First-principles data

The reaction O-Co(C5H5)* + H2O2 → O-Co(OOH)* + CpH (co-reactant's ligand exchange; following O-H* + CoCp2 → O-Co(C5H5)* + CpH; the grafted Co is bonded to one O and one OH of the surface) on α-cristobalite SiO2(101) with 4.9 single silanols per nm² (1.63 nm² cell) was studied in transition-state theory on HSE06-D3(BJ)//r2SCAN+rVV10 (remark: r2SCAN+rVV10 missed its lab check on barriers; a lower path may exist; a spin crossing wasn't calculated; the products lie above the transition state; the reference surface isn't in its lowest form; the reference surface relaxed to a lower form; the surface rearranged as it relaxed), where its log10 of the rate coefficient in s⁻¹ for crossing the barrier out of the adsorbed state at 300 °C equals 9.5 and its log10 of the rate coefficient in s⁻¹ for crossing the barrier out of the adsorbed state at 400 °C equals 10.2.

The yttrium-vacancy pair (Y_Al–Va_O) in corundum (Al₂O₃) (in the q = 0 charge state) was studied in r2SCAN meta-GGA (remark: such values missed their lab check), where its initial-state O 1s core-level binding energy shift relative to the pristine crystal for an atom 3.1 Å from the defect center (higher value of 2 inequivalent site types at that distance) equals 0.10 eV, its initial-state ΔEB(O 1s), defective minus perfect crystal, for a single atom 3.3 Å from the defect centre (lower signed value of 2 site types there) equals 0.03 eV, its initial-state O 1s core-level binding energy shift relative to the pristine crystal for an atom 3.3 Å from the defect center (higher value of 2 inequivalent site types at that distance) equals 0.12 eV and its initial-state shift in O 1s core-electron binding energy (ΔCEBE) from its perfect-crystal value, for a single atom 4.9 Å from the defect center equals -0.24 eV.

The reaction Ge-Se + HBr → Ge-Br + H-Se of one molecule with one Ge-Se bond in GeSe₂ in the amorphous state (for one 2.44 Å Ge–Se bond selected for low product energy, attacked Ge coordinated by 2 Se, leaving Se by 2 Ge, Ge–Se–Ge angle 94°) was studied in rev-vdW-DF2 on r2SCAN+rVV10 geometries (remark: barely checked against measurements; a learned potential made the glass; probably about 0.2 eV too low, to judge by coupled cluster on molecules; leaves out any barrier to the bond's final parting), where its saddle-point energy (isolated molecule + pristine glass taken as zero) equals 0.24 eV and its activation barrier ΔE‡ referenced to the molecule's most stable precursor state at the bond equals 0.37 eV.

O interstitial near the amorphous ZrO₂/amorphous Al₂O₃ interface (1.5 Å from interface 1 in the amorphous Al₂O₃ layer, with 1 Al and 3 Zr nearest neighbors at charge +2 versus 3 Al and 1 Zr at charge -2) was studied in HISS (remark: one site in one model; a metastable level in HSE06; includes a wider rearrangement of the stack; not converged with the cell's size; the same calculation in HSE06 missed its lab check), where its ε(-1/-2) − E_VBM, a-ZrO₂ equals 1.09 eV.

P on Si's site near Si on V's site in VSi₂ [P6₂22, #180] was studied in PBEsol + defect scattering theory (remark: not checked against measurements; only the initial slope, as a whole at.% may add far less), where its orientationally averaged specific residual resistivity (dilute limit) equals 61.3 μΩ cm per at.%.

Within rev-vdW-DF2, HCOOH on Cl/Mo(321) at an Cl precoverage of 7.2 atoms/nm² (simulation cell of 1.11 nm² in the surface plane) (remark: the layer rearranges into a higher form than its reference, and a lower one may exist) is found to have a shortest O–Mo bond length between adsorbate and surface of 2.15 Å, a shortest C–Mo bond length between adsorbate and surface of 2.39 Å, a longest O–C bond in the adsorbed species of 1.44 Å, a d(C–H) in the adsorbate of 1.11 Å and a d(O–H) in the adsorbate of 1.00 Å.

Within rev-vdW-DF2, gaseous HfC14H28O5 in the saturated vapor over solid Hf2(acac)2(OiPr)6 (molecular crystal, P1̄, Z = 1 per primitive cell, hypothetical packing taken from the Zr analogue) (remark: this method missed its lab check on differences between like compounds; melting and decomposition are ignored; this method overstates metal-organics' vapor pressures, on average over tenfold; this functional's sublimation energies depend on the pseudopotentials) is found to have a mole fraction at the temperature giving a vapor pressure of 1 Torr of 0.00068.

A Mo atom (bonded to O and 4 Cl, and to N of the surface) of intact adsorbed MoOCl4 on clean TiN(100) surface (at a coverage of 0.86/nm²) was studied in RPBE ΔSCF on r2SCAN+rVV10 geometries (remark: its lab check passed, but had no case like this; partly dissociated, with a bond stretched by over 18%; may be in another magnetic state; its calibration, in a metal, may not carry over; less sure for a transition metal in a compound), where its Mo 3d5/2 binding energy (referenced to the Fermi level, calibrated to one measured line) equals 228.56 eV.

The sulfur-vacancy pair (S_N–Va_N) in hexagonal GaN (total magnetization (μB): 0 for q = +2, 1 for q = +1) was studied in r2SCAN meta-GGA (remark: the pair isn't bound at some charges; such barriers missed their lab check, and real ones can be far lower), where its classical activation energy for electron capture at charge +2, from the CC diagram equals 0.00 eV, its nonradiative electron capture barrier in the Marcus approximation, charge state +2 before capture equals 0.00 eV, its classical hole capture barrier at charge +1 from the configuration coordinate diagram equals 0.44 eV and its Eb (Marcus), hole capture, q = +1 equals 0.42 eV.

The reaction C=C + HBr → C(Br)-CH of one molecule with one C=C bond in a-C:H with 36 at.% H (modeled as C₉₆H₅₄) (at one 1.35 Å bond picked for a low transition state, with the attacked C bonded to 1 H and 2 C, and the double bond's other C to 1 H and 2 C at angles of 118° and 125° to the bond) was studied in r2SCAN+rVV10 (remark: the glass is a bond-switching model; the highest of 2 saddles), where its ΔE_ZPE at the TS (vs. free gas + empty glass) equals 0.16 eV.

Within r2SCAN+rVV10, the band of the symmetric C-H stretch of CH3 bonded to C (one mode per cell) at the reacting site after the step Ru(EtCp)2 → C14H17Ru* + H* (Ru(EtCp)2 dissociates at a C-H bond of an ethyl's CH3) on clean Ir(111) (lateral cell size 1.0 nm²) (remark: not checked against measurements; the product may have lower forms) is found to have an infrared intensity per cell for polarization perpendicular to the surface of 2.3 km/mol.

Within HSE06 hybrid DFT, Mg on Ga's site next to a vacancy of Ga in β-Ga2O3 [C2/m] (on the Ga site with 4 O neighbours at a mean 1.84 Å and the Ga site with 4 O neighbours at a mean 1.84 Å, net spin 2 μB at charge +2 and 1 μB at charge +1) (remark: the same atoms are lower as another defect; such energies were too low in their lab check) is found to have a vertical emission energy for radiative capture of an electron by the defect in charge state +2 of 2.21 eV.

Within HISS + one-dimensional multiphonon theory with HSE06 coupling, manganese substituting for hafnium (Mn_Hf) in HfSiO₄ [I4₁/amd, #141] (total magnetization (μB): 3 for q = 0, 4 for q = -1) (remark: from an extrapolated curve; other routes probably dominate; such values missed their lab check badly, and real capture can be far faster) is found to have a direct multiphonon hole capture cross-section at 300 K, charge state -1 of 5.4e-19 cm².

The reaction Si-O + H2S → Si-SH + H-O of one molecule with one Si-O bond in amorphous Si₃₆F₈O₆₈ representing fluorosilicate glass (SiOF) with 7 at.% F (one bond chosen as representative, 1.62 Å long, coordination 4 O at the attacked Si and 2 Si at the leaving O, angle at that O 142°) was studied in PBE0-D3(BJ) on r2SCAN+rVV10 geometries (remark: barely checked against measurements; the glass is a bond-switching model; probably about 0.2 eV too low, to judge by coupled cluster on molecules), where its saddle-point energy (isolated molecule + pristine glass taken as zero) equals 2.21 eV and its activation barrier ΔE‡ referenced to the molecule's most stable precursor state at the bond equals 2.68 eV.

an adatom of Nb on free-standing monolayer 2H-WSe2 was studied in rev-vdW-DF2 (remark: the same atoms are lower as another defect; such values missed their lab check), where its (+2/+1) charge transition level above the VBM equals -0.55 eV, its (+2/+1) charge transition level below the CBM equals 2.15 eV, its absolute (+2/+1) transition level (vacuum level = 0) equals -5.87 eV, its (+1/0) charge transition level above the VBM equals 0.47 eV, its (+1/0) charge transition level below the CBM equals 1.13 eV and its absolute (+1/0) transition level (vacuum level = 0) equals -4.85 eV.

the decomposition of surface-bound Si₂H₆ to surface-bound SiH₃SiH₂ and H on Si-terminated CoSi₂(111) bearing a Cp precoverage of 2.7 per nm² (simulation cell of 1.49 nm² in the surface plane) was studied in harmonic transition-state theory on RPBE//rev-vdW-DF2 (remark: the layer rearranges into a higher form than its reference, and a lower one may exist; the barrier may be far too high, as the path may not begin at the reactant's lowest pose; the search may have missed a lower arrangement of the layer; DFT didn't follow the whole path), where its log10 of the reverse rate constant in s⁻¹ at 300 °C, per site at unit coverages equals 4.2.

An In atom (with a share of the trapped electrons; neighbours O at 2.13, 2.15 and 2.23 Å; nearest metal In at 2.89 Å; 2.62 Å from the defect) at interstitial H (charge -1; as a hydroxyl; nearest metals In at 2.6 Å, In at 2.7 Å, In at 2.7 Å, In at 2.7 Å and In at 2.7 Å) in amorphous In-Ga-Zn-O (In:Ga:Zn = 4:1:1) was studied in r2SCAN ΔSCF (remark: not checked against measurements; a learned potential made the glass; the structure isn't a minimum in HSE06; it may ionize in a larger cell; metals trap two of the electrons, and in HSE06 such forms are almost never as stable as charge +1; without the cell's charged background, about 0.2 eV higher per unit of positive charge), where its In 3d BE shift vs. mean In BE of the defect-free film equals -0.01 eV.

gaseous SiMe(NMe2)3 (name: tris(dimethylamino)(methyl)silane) was studied in G0W0@ωB97X-D3(BJ)//ωB97X-D3(BJ), where its binding energy of occupied level 1, counted from the highest, with levels of like energy grouped equals 8.2 eV, its binding energy of occupied level 2, counted from the highest, with levels of like energy grouped equals 8.5 eV, its binding energy of occupied level 3, counted from the highest, with levels of like energy grouped equals 11.3 eV, its binding energy of occupied level 4, counted from the highest, with levels of like energy grouped equals 12.1 eV, its binding energy of occupied level 5, counted from the highest, with levels of like energy grouped equals 12.9 eV and its binding energy of occupied level 6, counted from the highest, with levels of like energy grouped equals 13.7 eV.

Within RPBE-D3//r2SCAN+rVV10, SiH3(NMe2) adsorbed on fluorinated monoclinic ZrO2(001), with 7.5 bridging F per nm² (coverage 0.93 per nm², intact) (remark: not checked against measurements) is found to have an Ead (negative values indicate attraction to the surface) of -0.99 eV.

a ZrSSe/SnS₂ van der Waals bilayer in AbC CbA stacking, upper ZrSSe layer with Se facing SnS₂, S facing vacuum and Zr in between (bottom-up stacking notation, uppercase anions, strained into a commensurate 1×1 cell) was studied in HSE06-D3(BJ) on r2SCAN+rVV10 geometries (remark: not checked against measurements), where its dipole potential step (upper vacuum relative to lower vacuum) equals -34.3 mV.

Within HSE06 ΔSCF, a Si atom (bonded to 4 Si at 2.36 to 2.38 Å; 5.6 Å from the defect's centre; 1.7 Å into the Si from the Si/SiO2 interface at the channel's upper face) at interstitial H (charge 0; spin moment 1 μB; 1.4 Å into the amorphous SiO2 from the Si/SiO2 interface at the channel's upper face) in a stack of HfO₂/SiO₂ gate stack on Si(001) (remark: atoms' shifts narrowly missed their lab check; one small model of the interface; the mean of any spin-split line; the frozen core made Si's shifts 12% too large in test molecules) is found to have a BE(Si 2p) − mean BE(Si 2p inside defect-free Si) of -0.06 eV.

The sulfur-yttrium pair (S_O–Y_Hf) in monoclinic HfO₂ [P2₁/c, #14] (charge 0, spin 1/2, on the O site with 3 Hf at a mean 2.08 Å, about C1 symmetry, nucleus: Hf with 6 O at 2.07 to 2.19 Å and 1 S at 2.46 Å, 2.46 Å from the atom with the most spin) was studied in DD-PBE0 on HSE06 geometries (remark: this charge is never the stable one; the isotropic part lacks core polarization), where its isotropic component of the ¹⁷⁷Hf hyperfine tensor equals -13.2 MHz and its dipolar ¹⁷⁷Hf hyperfine coupling constant T (A∥ = a_iso + 2T) equals -0.67 MHz.

Within r2SCAN on PBEsol geometries, randomly placed Ti atoms on Si sites in TiSi [Pnma] (12.0 per 100 lattice sites, or 24% of the Si sites, begun with parallel moments) (remark: the lattice partly rebuilt itself on relaxing; a cell changed shape, which a film might not allow; this functional tends to overestimate metals' moments; relaxed without spin) is found to have a density of states at the Fermi level of 0.67 states/(eV atom).

the reaction CHCHCCHCH* → CHCHCCHC* + H* on Rh(100) was studied in r2SCAN+rVV10//rev-vdW-DF2 (remark: the same calculation in rev-vdW-DF2 missed its lab check), where its reaction barrier measured from the adsorbed reactant equals 0.96 eV.